When the C interstitial near the SiO₂/4H-SiC(1-100) interface (in a-SiO₂, 1.2 Å from interface 2, nearest neighbours 1 C + 3 Si (q = +2) and 4 Si (q = -2)) is calculated with HSE (remark: one site in one model; one charge is only metastable; includes a wider rearrangement of the stack; the defect moves or rebonds away from this site; this method missed its lab check), the -1/-2 trap level above the valence band edge of 4H-SiC is 3.16 eV, the E_CBM − ε(-1/-2) in 4H-SiC is -0.03 eV, the ε(-1/-2) − E_VBM, a-SiO₂ is 5.66 eV and the E_c − E(-1/-2), amorphous SiO₂ is 1.81 eV.
We ran LAK on r²SCAN geometries on a Zn atom (bonded to 4 O at 1.88 to 2.13 Å) in amorphous In-Ga-Zn oxide (In:Ga:Zn = 2:3:1) (defect-free, quenched sample 4) (remark: such values missed their lab check; a learned potential made the glass; the sign means little, as η is near 1) and found that its ⁶⁷Zn NQCC (C_Q) is 21.8 MHz.
When substitutional Mn on the Co site at the coincidence-site interface of Si-terminated CoSi₂(111) and Si-terminated 3C-SiC(111) (interfacial solute density of one atom per 1.10 nm², 9:13 surface cells in coincidence at 13.9°, SiC side strained by 1.5% and 1.5%) is calculated with GGA-PBEsol (remark: the same calculation in r2SCAN missed its lab check; an idealized interface, with no sites tried inside the SiC), the Rice-Wang embrittlement energy per solute atom, signed negative for embrittlers and positive for cohesion enhancers, solute ending up on the CoSi₂ fracture surface is 0.14 eV.
We ran RPBE//rev-vdW-DF2 on Si₂H₆* → SiH₃SiH₂* + H* over Si-terminated tetragonal MoSi₂(112) in the presence of 1.8 C₆H₆ per nm² (lateral cell area: 1.65 nm²) (remark: DFT didn't follow the whole path) and found that its apparent activation barrier, referenced to the gas-phase reactant is 0.81 eV.
We ran LAK ΔSCF on r²SCAN geometries on a Ga atom (with a share of the trapped electrons; neighbours O at 1.83, 1.86 and 1.91 Å; nearest metal Zn at 2.49 Å; 1.57 Å from the defect) at an O vacancy (charge 0; the missing O was bonded to 2 Ga and 1 Zn; nearest metals Ga at 1.5 Å, Ga at 1.6 Å, Zn at 1.6 Å, Zn at 3.7 Å and Ga at 3.8 Å) in amorphous Ga-Zn oxide (Ga:Zn = 2:1) (remark: not checked against measurements; a learned potential made the glass) and found that its Ga 2p BE shift vs. mean Ga BE of the defect-free film is -0.25 eV.
When AlH(CH₃)₂ + CH₃SH → Al(CH₃S)(CH₃)₂ + H₂ (gas-phase protonolysis) is calculated with PW6B95-D3(BJ)//ωB97X-D3(BJ), the ΔH_r(T = 298 K) is -101.8 kJ/mol.
When the ligand transfer F* + AlCl(CH3)2 → CH3* + AlFCl(CH3), which hands CH3 to a top Al atom (originally bonded to 3 O and 3 F; already with 2 CH3 in place of as many F) on fluorinated α-Al₂O₃(0001) with 15.3×10¹⁴ F/cm² (A = 1.37 nm² per surface cell) is calculated with ωB97M-V//r²SCAN+rVV10 (remark: r2SCAN+rVV10 missed its lab check on barriers; a higher saddle may lie on the way; a lower path may exist; a surface atom is also pulled from its site; other bonds change too), the forward activation barrier starting from the adsorbed reactant is 1.10 eV, the energy of the transition state relative to the isolated reactants is 0.60 eV, the E_TS − E_intermediate for the reverse step is 0.19 eV and the overall barrier including desorption (largest rise from any state to a later one) is 2.16 eV.
We ran r²SCAN on an O atom (bonded to 1 Ga and 3 Zn; 3.53 Å from the defect) at interstitial H (charge +1; as a hydroxyl; nearest metals Zn at 2.3 Å, In at 2.4 Å, In at 2.6 Å, In at 2.7 Å and In at 3.5 Å) in amorphous In-Ga-Zn-O (In:Ga:Zn = 3:2:1) (remark: such values missed their lab check; a learned potential made the glass) and found that its electric quadrupole coupling constant C_Q of the O-17 nucleus is 4.17 MHz and its quadrupole asymmetry parameter η is 0.88.
We ran HSE on a Sc-for-Si substitution next to an O-for-C substitution in 4H-CSi (4H polytype, charge 0, spin 1/2, on the hexagonal site of C and the quasi-cubic site of Si, about C1 symmetry, nucleus: Si with 4 C at 1.83 to 1.90 Å, 3.06 Å from the atom with the most spin) and found that its net unpaired spin inside the atomic Voronoi polyhedron is 0.011 electrons, its site-projected net spin of s character (PAW sphere) is 0.002 electrons, its PAW-sphere p spin population of the atom is 0.001 electrons and its N_d↑ − N_d↓ in the atom's PAW sphere is 0.001 electrons.
We ran RPBE//rev-vdW-DF2 on NH₂ on acac-precovered Rh(211) (1.7 acac/nm²) (1.78 nm² cell, acac: acetylacetonate) (remark: the same calculation in rev-vdW-DF2 missed its lab check on clean surfaces; the clean surface's cell may differ in width) and found that its E_ads − E_ads(clean surface), positive if weaker is 0.10 eV.
When one HF molecule in vitreous SiO₂ (at one cell's bottleneck, in a ring of 9 Si and 9 O atoms, centred 2.34 Å from the nearest atom of the undisturbed glass, closest contact H to O 1.68 Å) is calculated with transition-state theory on r²SCAN+rVV10 (remark: not checked against measurements; a learned potential made the glass; uncertain by an order of magnitude or more; a real film may be far more permeable), the decimal logarithm of the permeability P (mol m⁻¹ s⁻¹ Pa⁻¹) of that simulation cell in the dilute-gas limit at 200 °C is -15.2, the decimal logarithm of the permeability P (mol m⁻¹ s⁻¹ Pa⁻¹) of that simulation cell in the dilute-gas limit at 400 °C is -15.1 and the decimal logarithm of the permeability P (mol m⁻¹ s⁻¹ Pa⁻¹) of that simulation cell in the dilute-gas limit at 900 °C is -14.9.
When an O atom (neighbours Zn at 1.88 Å (which has 4 O), In at 2.08 Å (6 O), Zn at 2.11 Å (5 O), In at 2.40 Å (6 O); 2.57 Å from the defect) at interstitial H (charge -1; as H on metal; nearest metals Zn at 1.8 Å, In at 1.9 Å, In at 2.9 Å, In at 3.3 Å and In at 3.4 Å) in amorphous In-Ga-Zn oxide (In:Ga:Zn = 10:1:1) is calculated with LAK ΔSCF on r²SCAN geometries (remark: not checked against measurements; a learned potential made the glass; the structure isn't a minimum in HSE06; usually not the lowest form at this charge; without the cell's charged background, about 0.2 eV higher per unit of positive charge), the O 1s BE shift vs. mean O BE of the defect-free film is -0.67 eV.
We ran r²SCAN+rVV10//rev-vdW-DF2 on SiH₂I₂(ads) → SiHI₂(ads) + H(ads) on Me-amd-precovered (1.9 nm⁻²) Ni/Si-terminated NiSi(111) (1.54 nm² cell, Me-amd: N,N'-dimethylacetamidinate) (remark: the same calculation in rev-vdW-DF2 missed its lab check on clean surfaces' barriers; the layer rearranges into a higher form than its reference, and a lower one may exist; the search may have missed a lower arrangement of the layer; getting through the layer probably has a higher barrier; only an estimate, as no saddle converged) and found that its reverse activation barrier from the separately adsorbed products is 1.45 eV and its apparent activation barrier, referenced to the gas-phase reactant is -0.58 eV.
When an As dangling bond with one As, one Ga and one In back-bond near the Al₂O₃/As-terminated In₀.₅Ga₀.₅As(001) interface (1.3 Å into the In0.5Ga0.5As from interface 1, the upper As-terminated (001) face of In0.5Ga0.5As against Al2O3, total charge 0, reaction: As-H → bare As + H on a nearby anion) is calculated with HISS + transition-state theory with a kT/h prefactor (remark: one path at one site in one model; the products have a lower arrangement; not checked against measurements), the base-10 logarithm of the reverse rate constant (s⁻¹) including zero-point energy at 125 °C is 9.4 and the base-10 logarithm of the reverse rate constant (s⁻¹) including zero-point energy at 400 °C is 11.1.
When a free-standing Hf₀.₅Zr₀.₅O₂ slab (parent phase: polar orthorhombic Pca21, orientation: (001), cation layers: 4) (polar axis: c, ordering: alternate Hf and Zr planes, adsorbate loading per face: 2 H₂O per 26 Å²) is calculated with r²SCAN on r²SCAN+rVV10 geometries (remark: the same calculation in r2SCAN+rVV10 missed its lab check; includes the effect of the field from its faces' net charge; it may have no barrier to the lower form; rough, as the bare film leaves this phase; only metastable), the ΔE per adsorbed H₂O with respect to the clean film (negative when adsorption is favored) is -1.258 eV.
We ran rev-vdW-DF2 on subsurface interstitial S under the Si-terminated PtSi(011) surface (axes b < a < c, 1.3 S atoms/nm², most stable site up to 2.37 Å deep) (remark: a host atom moved far off its site; metastable, as a structure with a displaced host atom lies lower) and found that its vertical offset of S above the highest atoms of the clean substrate is -1.65 Å, its nearest-neighbor S–Si distance is 2.11 Å, its nearest-neighbor S–Pt distance is 2.31 Å and its atoms-in-molecules (AIM) charge of sulfur is -0.71 e.
When H in an interstitial position next to antisite Si on the N sublattice in β-N₄Si₃ (space group P6₃/m, No. 176) (nitrogen site having 3 silicon neighbours, mean distance 1.73 Å, excess of spin-up over spin-down worth 0 μB at charge +2 and 1 μB at charge +1, charge +1 relaxed to a metastable form) is calculated with r²SCAN (remark: one charge is never the lowest (negative U); the pair isn't bound at some charges; such values missed their lab check), the emission FWHM at 0 K for electron capture in charge state +2 is 0.53 eV and the PL band width W(0 K) for hole capture by the +1 state is 0.61 eV.
When the aqueous cleavage of the Ge-O bond of GeH3-OH by water (3 further explicit waters, in pure water, associative path) is calculated with DLPNO-CCSD(T)/CBS//B3LYP-D4 plus ωB97M-V/SMD solvation (remark: this method missed its lab check; the change with temperature is unreliable), the log10(k_Eyring/s⁻¹) per bond at 80 °C in pure water is -5.3 and the log10(k_Eyring/s⁻¹) per bond at 160 °C in pure water is -3.4.
When O diffusion away from the bulk at the Si-terminated ZrSi₂(021) surface (c < a < b setting, O coverage 1.6 nm⁻², lowest-energy subsurface site (depth ≤ 2.58 Å) → lowest-energy surface site) is calculated with BEEF-vdW + harmonic transition-state theory on rescaled rev-vdW-DF2 geometries and vibrations (remark: not checked against measurements; a lower route may have been missed), the log₁₀ rate constant (s⁻¹) at 200 °C is 3.6, the log₁₀ rate constant (s⁻¹) at 300 °C is 5.3 and the log₁₀ rate constant (s⁻¹) at 400 °C is 6.4.
When a Ga vacancy near the interface of SiO2 on the polar faces of GaN (3.9 Å into the GaN from interface 2, the N face, (000-1), of GaN against SiO2, at a site bonded to 4 N) is calculated with HSE (remark: one site in one model; the defect moves or rebonds away from this site; not converged with the cell's size; an unsure charge correction; this method missed its lab check), the effective correlation energy U (negative for negative-U behavior), charge state +3 is 1.06 eV and the effective correlation energy U (negative for negative-U behavior), charge state +2 is 0.27 eV.
When an Ir-for-Al substitution in AlN (charge state -1, 3 unpaired electrons, free-carrier scattering neglected, defect concentration 1 × 10²⁰ cm⁻³) is calculated with r²SCAN + T-matrix and Boltzmann transport (remark: this method missed its lab check on dopants that give free carriers; leaves out scattering by the defect's spin or reorientation), the average inverse relaxation time for phonon-defect scattering at 2 THz (mass term only) is 8.2 ns⁻¹, the average inverse relaxation time for phonon-defect scattering at 3 THz (mass term only) is 160 ns⁻¹, the average inverse relaxation time for phonon-defect scattering at 4 THz (mass term only) is 530 ns⁻¹, the average inverse relaxation time for phonon-defect scattering at 6 THz (mass term only) is 86 ns⁻¹, the average inverse relaxation time for phonon-defect scattering at 8 THz (mass term only) is 56 ns⁻¹ and the average inverse relaxation time for phonon-defect scattering at 12 THz (mass term only) is 76 ns⁻¹.
When the band of the antisymmetric Hf-N stretch of N bonded to two C and Hf (mixed with the rock of CH3 bonded to N; symmetric N-C stretch of CH3 bonded to N; 2 modes per cell) at the reacting site after the step O-H* + Hf(NMe2)4 → O-Hf(NMe2)3* + HNMe2 on Si₀.₅Ge₀.₅(100) decorated with OH on each dimer's Si atom and H on its Ge atom, zigzag along the row (A_cell = 1.2 nm²) is calculated with GGA-PBEsol (remark: not checked against measurements; one random arrangement of the alloy; the product may have lower forms; rough, from few k-points), the infrared band strength per cell, summed over the two in-plane axes is 110 km/mol.
When the reaction O-H* + TiCl4 → O-TiCl3* + HCl (first ligand exchange) on hydroxylated monoclinic HfO2(-111), with 2.3 terminal OH, 2.3 bridging OH and 2.3 H2O per nm² (1.31 nm² cell) is calculated with r²SCAN+rVV10 (remark: not checked against measurements; includes a rearrangement of the surface; other bonds change too), the reactant E_ad (negative for exothermic adsorption) is -2.21 eV.
When Ni in an interstitial position in ordered Ga₀.₅Al₀.₅Sb (space group P-4m2, No. 115) (ordered phase of the alloy) is calculated with G0W0@r²SCAN + r²SCAN+rVV10 relaxation energies (remark: a lower state may be missing; spin-orbit coupling matters here, and is left out; less sure for a partly filled d or f shell; not converged with the cell's size; not checked against measurements), the ε(+/0) − E_v is 0.12 eV.
When a surface O atom (bonded to H and Zr, and to Zr of the adsorbate; 0.4 Å above the adsorbate-free surface's top heavy atom) beside intact adsorbed ZrCp(NMe2)3 on monoclinic ZrO₂(-111) hydroxylated to 4.5 bridged OH groups/nm² (θ = 0.75 nm⁻²) is calculated with r²SCAN+rVV10 (remark: partly dissociated, with a bond stretched by over 18%; a bond of the surface opens), the O-H bond distance is 0.98 Å, the O-Zr bond distance is 2.11 Å and the d(O–Zr_ads) is 2.11 Å.
We ran RPBE//rev-vdW-DF2 on the reaction Al(acac)I2* → Al(acac)I* + I* on Al-terminated NiAl(100) (acac: acetylacetonate) (remark: this method puts whole depositions too far uphill) and found that its energy change of the surface reaction, each species adsorbed on its own is -0.37 eV.
When an In atom (with a share of the trapped electrons; neighbours O at 2.11, 2.15, 2.15 and 2.17 Å; nearest metal Ga at 3.03 Å; 2.01 Å from the defect) at an O vacancy (charge 0; the missing O was bonded to 2 In and 1 Ga; nearest metals Ga at 1.4 Å, In at 2.0 Å, In at 2.0 Å, Ga at 3.1 Å and Zn at 3.1 Å) in reduced-density amorphous InGaZnO₄ (ρ = 4.75 g cm⁻³) is calculated with r²SCAN (remark: a learned potential made the glass), the n_s(defect) − n_s(no defect) within the same atom's sphere is 0.06.
We ran r²SCAN + Landauer transport on Mn substituting for Ru at the Σ9 (221)[1-10] symmetric tilt grain boundary in CsCl-type RuAl (3.75 solute atoms per nm²) (remark: this method missed its lab check on pure metals' clean boundaries; what a magnetic solute adds depends strongly on the functional; may not be converged) and found that its added area-specific resistance vs. the undoped boundary is 0.502 fΩ m², its areal resistance is 1.35 fΩ m², its mean reflection coefficient for electrons is 65.1 % and its areal Landauer conductance is 0.4813 ×10¹⁵ S/m².
We ran rev-vdW-DF2 with HSE06 band edges on K in an interstitial position in FeSi-type RuSi (space group P2₁3, No. 198) (atoms exchanged with reservoirs of the pure elements) (remark: an unsure finite-size correction; a lower state may be missing; the guest may have taken a host atom's site; not checked against measurements) and found that its defect formation energy at mid-gap is 10.97 eV and its most stable charge state with the Fermi level at midgap is 1 e.
We ran transition-state theory on HSE06-D3(BJ)//r²SCAN+rVV10 on the reaction NH3 → NH2* + H* (dissociative adsorption) on clean β-Ga₂O₃(010) (lateral cell area of 1.37 nm²) (remark: r2SCAN+rVV10 missed its lab check on barriers) and found that its base-10 logarithm of the rate constant (s⁻¹) at 100 °C, with the adsorbed state as the initial state is 3.6, its base-10 logarithm of the rate constant (s⁻¹) at 200 °C, with the adsorbed state as the initial state is 5.4, its base-10 logarithm of the rate constant (s⁻¹) at 300 °C, with the adsorbed state as the initial state is 6.7 and its base-10 logarithm of the rate constant (s⁻¹) at 400 °C, with the adsorbed state as the initial state is 7.5.
We ran HSE06-D3(BJ) on r²SCAN+rVV10 geometries on a bilayer of PtSSe (S-Pt-Se from the bottom) in AbC CaB stacking (registry given bottom first, anions in caps) (remark: not checked against measurements; sensitive to the layer spacing, which this method didn't relax) and found that its stacking energy relative to AbC AbC is 208.25 meV per unit cell.
When Pd in an interstitial position in ordered Mg₀.₅Zn₀.₅O (space group Pmc2₁, No. 26) (ordered phase of the alloy) is calculated with r²SCAN with HSE06 band edges (remark: a lower state may be missing; a further charge may be stable), the q_max (stable charge states) is 3 e and the lowest thermodynamically stable charge state is 0.00 e.